DFT results

An O atom (bonded to 1 Ga and 3 Zn; 3.12 Å from the defect) at an O vacancy with one H 2.2 Å away (charge -1; as H on metal; the missing O was bonded to 1 Ga and 3 Zn; the metals nearest to the vacant site are Zn at 1.5 Å, Zn at 1.9 Å, Zn at 2.1 Å, Ga at 2.3 Å and Ga at 3.4 Å) in amorphous Ga-Zn-O with Ga:Zn = 1:1 was studied in LAK on r²SCAN geometries (remark: such values missed their lab check; a learned potential made the glass; the structure isn't a minimum in HSE06; metals trap two of the electrons; the sign means little, as η is near 1), where its quadrupole coupling C_Q of ¹⁷O equals -1.99 MHz. An O atom (bonded to 1 In and 2 Ga at 1.86 to 2.01 Å) in amorphous In-Ga-O with In:Ga = 2:1 (defect-free, quenched sample 6) was studied in r²SCAN with semicore states (remark: such values missed their lab check; a learned potential made the glass), where its quadrupole coupling C_Q of ¹⁷O equals 4.52 MHz. An O atom (bonded to 2 Ga and 2 Zn; 2.81 Å from the defect) at an O vacancy holding one H (charge -1; as H on metal; the missing O was bonded to 2 Ga and 1 Zn; nearest metals Ga at 1.7 Å, Zn at 2.0 Å, Ga at 2.5 Å, Zn at 3.0 Å and Ga at 3.1 Å) in amorphous Ga-Zn-O with Ga:Zn = 2:1 was studied in HSE06 on r²SCAN geometries (remark: such values missed their lab check; a learned potential made the glass; metals trap two of the electrons), where its quadrupole coupling C_Q of ¹⁷O equals -4.06 MHz. Within LAK on r²SCAN geometries, an O atom (bonded to 4 In; 3.53 Å from the defect) at an O vacancy holding one H (charge -1; as H on metal; the missing O was bonded to 4 In; nearest metals In at 1.7 Å, In at 2.4 Å, In at 2.5 Å, In at 2.5 Å and Zn at 2.8 Å) in amorphous In-Zn oxide (In:Zn = 2:1) (remark: such values missed their lab check; a learned potential made the glass; it may ionize in a larger cell; metals trap two of the electrons, and in HSE06 such forms are almost never as stable as charge +1; includes a lasting rearrangement of the glass; the sign means little, as η is near 1) is found to have a quadrupole coupling C_Q of ¹⁷O of -2.38 MHz. An O atom (bonded to 1 In, 2 Ga and 1 Zn; 3.69 Å from the defect) at an O vacancy with one H 2.4 Å away (charge -1; as H on metal; the missing O was bonded to 1 Ga and 2 Zn; the metals nearest to the vacant site are Zn at 1.5 Å, Ga at 1.6 Å, Zn at 1.6 Å, Zn at 3.5 Å and Ga at 3.6 Å) in low-density amorphous structure of InGaZnO₄ at 5.24 grams per cubic centimetre was studied in DFT (r2SCAN) (remark: such values missed their lab check; a learned potential made the glass; metals trap two of the electrons, and in HSE06 such forms are almost never as stable as charge +1), where its quadrupole coupling C_Q of ¹⁷O equals 3.86 MHz and its field-gradient asymmetry η equals 0.61. An O atom (bonded to 4 In; 2.63 Å from the defect) at an O vacancy (charge +2; the missing O was bonded to 3 In and 1 Zn; nearest metals In at 2.2 Å, In at 2.3 Å, Zn at 2.7 Å, In at 2.7 Å and In at 3.4 Å) in amorphous In-Zn-O with In:Zn = 5:1 was studied in DFT (r2SCAN) (remark: such values missed their lab check; a learned potential made the glass), where its quadrupole coupling C_Q of ¹⁷O equals -1.94 MHz and its field-gradient asymmetry η equals 0.22. An O atom (bonded to 3 Ga; 3.12 Å from the defect) at an O vacancy with one H 3.4 Å away (charge +1; as H on metal; the missing O was bonded to 1 In and 3 Ga; the metals nearest to the vacant site are Ga at 1.8 Å, Ga at 2.0 Å, Ga at 2.2 Å, In at 2.7 Å and Ga at 3.3 Å) in amorphous In-Ga-O with In:Ga = 1:2 was studied in HSE06 on r²SCAN geometries (remark: such values missed their lab check; a learned potential made the glass), where its quadrupole coupling C_Q of ¹⁷O equals 5.80 MHz. Within LAK on r²SCAN geometries, an O atom (bonded to 1 In, 1 Ga and 1 Zn; 2.89 Å from the defect) at an O vacancy holding two H (charge +2; as one H on metal and a hydroxyl; the missing O was bonded to 1 In and 2 Zn; nearest metals Zn at 1.9 Å, Zn at 2.0 Å, In at 2.1 Å, In at 3.3 Å and Ga at 3.4 Å) in amorphous mixed oxide of indium, gallium and zinc in the atomic proportions 3:1:2 (remark: such values missed their lab check; a learned potential made the glass; the sign means little, as η is near 1) is found to have a quadrupole coupling C_Q of ¹⁷O of -3.83 MHz. An O atom (bonded to 4 Zn; to 5 Zn without the defect; 3.25 Å from the defect) at an O vacancy with one H 2.4 Å away (charge -1; as H on metal; the missing O was bonded to 4 Zn; the metals nearest to the vacant site are Zn at 1.6 Å, Zn at 1.6 Å, Zn at 1.8 Å, Zn at 2.3 Å and Zn at 3.2 Å) in amorphous Ga-Zn-O with Ga:Zn = 1:5 was studied in DFT (r2SCAN) (remark: such values missed their lab check; a learned potential made the glass; the structure isn't a minimum in HSE06; it may ionize in a larger cell; metals trap two of the electrons, and in HSE06 such forms are almost never as stable as charge +1; the sign means little, as η is near 1), where its quadrupole coupling C_Q of ¹⁷O equals 2.28 MHz and its field-gradient asymmetry η equals 0.98. An O atom (bonded to 1 In, 1 Ga and 2 Zn at 1.86 to 2.26 Å) in amorphous In-Ga-Zn oxide (In:Ga:Zn = 2:1:3) (defect-free, quenched sample 3) was studied in r²SCAN with semicore states (remark: such values missed their lab check; a learned potential made the glass), where its quadrupole coupling C_Q of ¹⁷O equals -2.07 MHz. Within DFT (r2SCAN), an O atom (bonded to 4 Zn; 3.43 Å from the defect) at an O vacancy (charge +2; the missing O was bonded to 1 In and 3 Zn; nearest metals Zn at 1.9 Å, Zn at 2.3 Å, In at 2.3 Å, Zn at 2.6 Å and Zn at 2.9 Å) in amorphous In-Zn-O with In:Zn = 1:2 (remark: such values missed their lab check; a learned potential made the glass) is found to have a quadrupole coupling C_Q of ¹⁷O of -2.34 MHz and a field-gradient asymmetry η of 0.88. Within LAK on r²SCAN geometries, an O atom (bonded to 1 Ga and 3 Zn at 1.88 to 2.07 Å) in amorphous In-Ga-Zn oxide (In:Ga:Zn = 2:3:1) (defect-free, quenched sample 5) (remark: such values missed their lab check; a learned potential made the glass) is found to have a quadrupole coupling C_Q of ¹⁷O of -1.88 MHz. Within LAK on r²SCAN geometries, an O atom (bonded to 1 Ga and 2 Zn; 2.83 Å from the defect) at an O vacancy holding one H (charge +1; as H on metal; the missing O was bonded to 1 In and 2 Ga; nearest metals Ga at 1.6 Å, Ga at 2.8 Å, In at 2.8 Å, In at 2.9 Å and Zn at 3.2 Å) in amorphous mixed oxide of indium, gallium and zinc in the atomic proportions 1:2:1 (remark: such values missed their lab check; a learned potential made the glass) is found to have a quadrupole coupling C_Q of ¹⁷O of 4.29 MHz. An O atom (bonded to 3 Ga at 1.84 to 2.04 Å) in amorphous mixed oxide of indium, gallium and zinc in the atomic proportions 1:4:1 (defect-free, quenched sample 3) was studied in LAK on r²SCAN geometries (remark: such values missed their lab check; a learned potential made the glass), where its quadrupole coupling C_Q of ¹⁷O equals 4.17 MHz. Within LAK on r²SCAN geometries, an O atom (bonded to 3 Ga at 1.79 to 1.99 Å) (the higher in coupling of 2 such) in amorphous-phase Ga₂O₃ (defect-free, quenched sample 6) (remark: such values missed their lab check; a learned potential made the glass) is found to have a quadrupole coupling C_Q of ¹⁷O of 5.34 MHz. An O atom (bonded to 2 In and 2 Zn; 3.39 Å from the defect) at an O vacancy holding one H (charge +1; as H on metal; the missing O was bonded to 3 In and 1 Zn; nearest metals In at 2.0 Å, In at 2.3 Å, Zn at 2.6 Å, In at 2.7 Å and In at 3.6 Å) in amorphous In-Zn oxide (In:Zn = 1:3) was studied in LAK on r²SCAN geometries (remark: such values missed their lab check; a learned potential made the glass), where its quadrupole coupling C_Q of ¹⁷O equals 2.52 MHz.